Calculated properties

Calculations on a pair made of a H interstitial defect and Li substituting for Ga in monoclinic gallium(III) oxide (charge +1, at a 4-fold site of Ga, Cs symmetry, atom: the defect's H, with 1 O as neighbours) with r2SCAN meta-GGA (remark: further local modes may be missing) yield a d(H···O) to the closest acceptor that O–H points towards of 2.26 Å, a D···A distance (O–H···O, nearest acceptor faced by the bond) of 3.05 Å and a donor–hydrogen–acceptor angle for O–H and the nearest acceptor it faces (O) of 138 degrees.
Calculations on a pair made of an O self-interstitial and a H interstitial defect in monoclinic zirconium dioxide in P2_1/c (charge -1, C1 symmetry) with HSE06 at r2SCAN's lattice yield a H...O separation between the hydrogen of the defect and the closest acceptor it points towards of 1.956 Å and an O-H bond distance at the defect site of 0.961 Å.
Calculations on N on O's site next to interstitial H in anatase TiO2 in I41/amd (charge 0, Cs symmetry) with RPBE at r2SCAN's lattice yield a H...O separation between the hydrogen of the defect and the closest acceptor it points towards of 2.214 Å and a N-H bond distance at the defect site of 1.030 Å.
Calculations on a pair made of a H interstitial defect and a Si-on-Hf antisite in zircon-type hafnium orthosilicate (charge +1, C1 symmetry, atom: the defect's H, with 1 O as neighbours) with r2SCAN meta-GGA yield a d(H···O) to the closest acceptor that O–H points towards of 1.75 Å, a D···A distance (O–H···O, nearest acceptor faced by the bond) of 2.69 Å and a donor–hydrogen–acceptor angle for O–H and the nearest acceptor it faces (O) of 157 degrees.